## Sc2NbB6 in P6/mmm, +3.6% shear strain between [11-20] and [1-100]
HSE results
density of electronic states g(E) within roughly 0.2 eV on either side of the Fermi level: 0.136 states/eV per atom

## YCu₃B₂ in P6/mmm
vdW-DF2 results
density of electronic states g(E) within roughly 0.2 eV on either side of the Fermi level: 0.560 states/eV per atom

## PtBiSe in Pmn21
WC results
density of electronic states g(E) within roughly 0.2 eV on either side of the Fermi level: 0.531 states/eV per atom

## ordered RhPdSb₀.₅As₀.₅ in P4mm, uniaxially strained by -1% along [110]
HSE results
density of electronic states g(E) within roughly 0.2 eV on either side of the Fermi level: 0.122 states/eV per atom

## MnS₂ (manganese disulfide) in P4₂/mnm
HSE results
remark: doubtful: this method may have relaxed the cell to another structure than the given one
density of electronic states g(E) within roughly 0.2 eV on either side of the Fermi level: 0.273 states/eV per atom
largest on-site spin moment: 3.658 μ_B
experimental value: MnS2 (pyrite, Pa-3): ordered moment = 5 μB (for Mn)

## Cr₅Ir in P4/mmm, +3% (001) biaxial strain, out-of-plane dimension fixed
GGA-PBEsol results
remark: doubtful
density of electronic states g(E) within roughly 0.2 eV on either side of the Fermi level: 0.919 states/eV per atom
electron spin polarization in an energy window around E_F: 30.66 %
largest on-site spin moment: 1.300 μ_B
MAE (positive for easy axis): -0.170 meV/atom
magnetocrystalline anisotropy energy density (positive for an easy axis): -2.201 MJ/m³
μ_orb of the most magnetic element: 0.005 μ_B

## Au₅Cd₄ in I4/mmm
OFR2 results
density of electronic states g(E) within roughly 0.2 eV on either side of the Fermi level: 0.297 states/eV per atom

## Hf₅Mn₄Cu in P4/mmm, uniaxially strained by +2.4% along [110]
SOGGA results
density of electronic states g(E) within roughly 0.2 eV on either side of the Fermi level: 1.207 states/eV per atom
largest on-site spin moment: 0.000 μ_B

## ZrNiSb in Cmcm
revTPSS results
density of electronic states g(E) within roughly 0.2 eV on either side of the Fermi level: 0.715 states/eV per atom

## IrPt₄Ag₃ in P3m1
TASK results
density of electronic states g(E) within roughly 0.2 eV on either side of the Fermi level: 0.849 states/eV per atom
electron spin polarization in an energy window around E_F: -14.29 %
largest on-site spin moment: 0.765 μ_B

## Cr6IrRh in Pm-3, -2% biaxial strain in the (001) plane
v2-sregTM results
density of electronic states g(E) within roughly 0.2 eV on either side of the Fermi level: 1.488 states/eV per atom

## LaCo₄Si in Cmmm
PBEsol+SOC results
density of electronic states g(E) within roughly 0.2 eV on either side of the Fermi level: 1.598 states/eV per atom
largest on-site spin moment: 0.884 μ_B
max. abs. orbital moment on a single atom: 0.060 μ_B